Compound	Symmetry	System	Theory	Remark	Average volume per atom [A^3/atom]
Tl2LiMnH6	P-3m1	-	r2SCAN+rVV10	-	12.4
BaRuGa6	P4/mmm	-	DFT (r2SCAN)	-	20.0
In2AlP3	Cmcm	-	MACE-MPA-0 (machine-learned potential)	-	19.5
Ba2PtHgN	P4/mmm	-	HISS	-	26.5
NbVN2	Imm2	-	PET-OMat-S (machine-learned potential)	-	9.9
MnFe4Pt3Ni4	Pmmm	-	hybrid DFT (HSE06)	doubtful: it relaxed to a cell whose proportions differ from the given one's by over 8%	13.3
Ti2NbSiGe5	C2	at 4 GPa	DFT (r2SCAN)	-	15.2
AuAg2Sn4	C2/m	-1.5% biaxial strain in the (001) plane	DFT (PBEsol)	-	22.5